First-principles data

- gaseous Er2(OtBu)2(C5H5)4 in the saturated vapor over solid Er2(OtBu)2(C5H5)4, molecular crystal, space group P21/c, 2 formula units per primitive cell: rev-vdW-DF2 (remark: this method missed its lab check on differences between like compounds; melting and decomposition are ignored; this method overstates metal-organics' vapor pressures, on average over tenfold; a very soft mode may overstate the entropy and pressure; this functional's sublimation energies depend on the pseudopotentials) mole fraction (at the temperature where the vapor pressure is 1 Torr) 0.023
- m-zirconium(IV) oxide, O interstitial, total magnetic moment 1 μB for q = +1 and 0 μB for q = 0: DFT-HSE06 (remark: one charge is never the lowest (negative U); one vibration describes it poorly; from an extrapolated curve; such values missed their lab check) Huang Rhys factor (charge +1, from the geometry of charge 0) 44
- niobium disilicide (NbSi₂) (P6₂22, No. 180), Nb-site Al: PBEsol on r2SCAN geometries (remark: not checked against measurements) solution energy (against bulk Al and bulk Nb) 3.10 eV
- the gas-phase dissociation MnCp(CO)(OH2) → MnCp(OH2) + CO: B2GP-PLYP-D3(BJ)//ωB97X-D3(BJ) (remark: not checked against measurements; a ground state's spin is unsure; spin-contaminated) bond dissociation energy at 0 K 0.80 eV
- the product complex of the gas-phase protolysis Ni(CH2CHCH2)Cp + HBr → NiCpBr + CH3CHCH2, singlet: ωB97X-D3(BJ) Ni-C distance (bond that the reaction breaks) 2.03 Å, Ni-C Mayer bond order (bond that the reaction breaks) 1.19, H-Br distance (bond that the reaction breaks) 4.65 Å, H-Br Mayer bond order (bond that the reaction breaks) 0.00, Ni-Br distance (bond that the reaction forms) 2.31 Å, Ni-Br Mayer bond order (bond that the reaction forms) 0.86
- a Si vacancy near the interface of SiO2 on Si(111), 4.7 Å into the Si from interface 2, at a site bonded to 4 Si: DFT-HSE06 (remark: one site in one model; one charge is only metastable; a nearby site is lower; a lower state of another sort isn't counted; includes a wider rearrangement of the stack; its rebonding leaves an atom further out short of a bond; not converged with the cell's size; this method missed its lab check; includes rebonding) vertical level above valence band of Si (charge +2 to +1) 0.07 eV, relaxation energy after the vertical transition (charge +2 to +1) 0.28 eV, mass-weighted displacement ΔQ between the charge states (+2/+1) 14.0 amu^½ Å
- anatase TiO2 (I41/amd), N on O's site next to N on O's site, charge -1, spin 1/2, about C1 symmetry, nucleus: O with 3 Ti at 1.92 to 2.00 Å, 2.53 Å from the atom with the most spin: PBEsol on HSE06 geometries (remark: this charge is never the stable one) isotropic ¹⁷O hyperfine coupling a -0.80 MHz, axial ¹⁷O hyperfine coupling b (A∥ = a + 2b) -2.69 MHz, quadrupole coupling eQVzz/h of ¹⁷O -0.75 MHz, net spin on the atom (in its Voronoi cell) 0.018 electrons
- the second intermediate in the aqueous cleavage of the Si-N bond of SiF3-NHSiH3 (a cluster model of silicon nitride) by water, 2 further explicit waters, in pure water, associative path; at this point: adduct: ωB97M-V/SMD//B3LYP-D4 Si-N Wiberg bond order (bond to the leaving group) 0.70, intrinsic atomic orbital charge on the central Si 1.94 e, intrinsic atomic orbital charge on the leaving N -1.20 e
- amorphous In-Ga-O with In:Ga = 1:1, O atom (bonded to 1 In and 2 Ga; 3.42 Å from the defect) at an O vacancy (charge 0; the missing O was bonded to 1 In and 2 Ga; nearest metals Ga at 1.5 Å, In at 1.6 Å, Ga at 2.6 Å, Ga at 3.3 Å and In at 3.4 Å): HSE06 on r2SCAN geometries (remark: such values missed their lab check; a learned potential made the glass) quadrupole coupling C_Q of ¹⁷O 2.94 MHz
- corundum (aluminum(III) oxide), pair made of an interstitial H atom and Al-site Ga, total magnetic moment 1 μB for q = -2 and 0 μB for q = -3, metastable configuration at q = -2: HISS (remark: it has rearranged away from the named sites; the pair isn't bound at some charges; such values missed their lab check) relaxation energy (charge -2, from the geometry of charge -3) 1.97 eV, Huang Rhys factor (charge -2, from the geometry of charge -3) 33, effective phonon energy (charge -2, along the -2/-3 configuration coordinate) 54 meV, relaxation energy (charge -3, from the geometry of charge -2) 1.98 eV, Huang Rhys factor (charge -3, from the geometry of charge -2) 30, effective phonon energy (charge -3, along the -2/-3 configuration coordinate) 61 meV
- the reaction Ru(CH2CHCHCH2)(PhEt)* + O* → Ru(PhEt)* + CH2CHCHCH2O* on Ru(0001), PhEt: ethylbenzene: RPBE//rev-vdW-DF2 (remark: this method puts whole depositions too far uphill; a bond is so stretched that an adsorbate may be little more than its pieces) reaction energy (each species adsorbed separately) -0.12 eV
- 4H-carborundum, pair made of Si-site vanadium and Si-site Sc, 4H polytype, charge +1, spin 1/2, on the quasi-cubic site of Si and the quasi-cubic site of Si, about C1 symmetry, nucleus: Sc with 5 C at 2.08 to 2.94 Å, part of the defect, 2.17 Å from the atom with the most spin: DFT-HSE06 (remark: not checked against measurements) quadrupole coupling eQVzz/h of ⁴⁵Sc -14.1 MHz, field-gradient asymmetry η 0.53
- gaseous Co(MeCp)(chd), name: (1,3-cyclohexadiene)(methylcyclopentadienyl)cobalt: binary-encounter-Bethe (BEB) theory on G0W0 levels//ωB97X-D3(BJ) (remark: not checked against measurements) total electron-impact ionization cross section at 8 eV 0.211 Å², total electron-impact ionization cross section at 10 eV 1.34 Å², total electron-impact ionization cross section at 12 eV 2.83 Å², total electron-impact ionization cross section at 15 eV 6.40 Å², total electron-impact ionization cross section at 20 eV 13.6 Å², total electron-impact ionization cross section at 30 eV 24.2 Å²
- amorphous In-Ga-Zn oxide (In:Ga:Zn = 1:1:2), O atom (bonded to 1 In and 2 Ga; 3.76 Å from the defect) at interstitial H (charge -1; as H on metal; nearest metals Zn at 1.7 Å, Ga at 1.7 Å, Zn at 2.6 Å, Ga at 3.2 Å and In at 3.3 Å): HSE06 on r2SCAN geometries (remark: such values missed their lab check; a learned potential made the glass; usually not the lowest form at this charge; includes a lasting rearrangement of the glass) quadrupole coupling C_Q of ¹⁷O 5.63 MHz
- S diffusion along the Σ7 (321)[-111] symmetric tilt grain boundary in fcc Ir: DFT-r2SCAN (remark: this method missed its lab check) segregation energy from its most stable site in bulk Ir (negative if bound) -2.03 eV
- R3m-phase InGaZnO₄ doped on the Zn site at B/(B + Zn) = 25 at.% (3.1×10²¹ B atoms/cm³), host crystal with unmixed Ga and Zn layers at its undoped r2SCAN lattice constants, regularly spaced neutral dopants on sites with mirror symmetry only, without spin-orbit effects: LAK on r2SCAN geometries (remark: not checked against measurements; the host is distorted throughout the cell; another form is close in energy, and other methods may prefer it) band velocity relative to the undoped band's (corrected for the array's band folding, at the Fermi surface) 0.95, spectral weight kept by the unfolded band (at the Fermi surface) 86 %, share of the band on B (at the Fermi surface) 0.6 %, share of the band on the replaced atom before doping (at the Fermi surface) 2.0 %